DFT results

- C2/c Y2MoO6(010) on Fm-3m ThO2(110): r²SCAN+rVV10 with HSE06 band edges valence band offset (film relative to the substrate) -0.572 eV, conduction band offset (film relative to the substrate) -3.27 eV
- Ta2N3F (space group P21), (30-2) surface: r2SCAN meta-GGA surface energy per unit area 1.11 J/m2